Simulation summary

MACE-MPA-0 (machine-learned potential) gives MgLaAu2Zn2(10-10) surface in #164 (3.9 Å film) a surface formation energy of 1.01 J m⁻². MACE-MPA-0 (machine-learned potential) predicts that the As_N defect in La3AlN in #166 (1 in 7) has a substitution energy of 2.22 eV. EAM (force field) gives Ag3Cu(1 1 0) surface in #123 (8.0 Å film) a surface formation energy of 0.98 J m⁻². SCAN+rVV10 predicts that TaNi3(0001) surface in #166 (12.8 Å film) has an E_vac − E_F of 5.16 eV. HSE predicts that the Al_Sn defect in La3Pd2NiSn3 in #157 (1 in 9) has a near-Fermi-level density of states (DOS, window half-width ≈ 0.4 eV) of 0.275 states/eV per atom. HISS gives Y6Bi5Te(0 1 0) surface in #12 (6.6 Å film) an E_vac − E_F of 3.73 eV. HSE predicts that HgBiAs(11-20) surface in #160 (8.0 Å film) has a calculated smallest direct gap of 1.177 eV. r²SCAN gives the (10-10) surface of Cs2PbCl6 in P-3m1 (12.6 Å film) an ionisation energy of 6.67 eV. PET-OMAD-S (machine-learned potential) predicts that the La_Ba defect in BaYB12 in #225 (1 in 4) has a substitution energy of 0.29 eV. r2SCAN+SOC predicts that Ca2PdCuAl4(0 1 0) surface in #38 (10.4 Å film) has a near-Fermi-level density of states (DOS, window half-width ≈ 0.2 eV) of 0.474 states/eV per atom. GGA-PBEsol predicts that Pt7Au2(0001) surface in #162 (6.9 Å film) has a near-Fermi-level density of states (DOS, window half-width ≈ 0.2 eV) of 1.832 states/eV per atom. GGA-PBEsol gives Ti4AgAl5(1 1 0) surface in #123 (8.0 Å film) a surface formation energy of 1.71 J m⁻². PET-MAD-S 1.6 (machine-learned potential) gives Sc3Ir2Ga4 in #12 a lowest optical-branch frequency at the BZ center (negative for an imaginary mode) of 73.21 cm-1. HSE predicts that AlNbC2(11-20) surface in #166 (9.3 Å film) (remark: doubtful: it includes the strain energy of another functional's geometry) has a surface formation energy of 2.85 J m⁻². r2SCAN-L gives Y4Zr3O12 in #2 (remark: doubtful: it includes the strain energy of another functional's geometry) a formation energy per atom of -3.76 eV per atom. GGA-PBEsol gives Ca substituting for Co in hcp Co in P63/mmc (1 in 36) a cell length a of 2.479 Å, a cell parameter along the c axis of 4.017 Å, an average bond length at the dopant site (12 nearest neighbors) of 2.587 Å and a volume change per atom of 2.910 %.